Ga-doped m-Hf0.5Zr0.5O2 (P21/c), 12.5 cat% Ga, with 3.12% compensating O vacancies, clamped to the polar phase's (111) plane at -2% biaxial strain, in its own lowest orientation, one quasi-random Hf14Zr14Ga4O62 cell by r2SCAN+rVV10 (remark: the monoclinic phase is strongly distorted) → effective coordination of O atoms 3.1, mean bond length of oxygen atoms 2.091 Å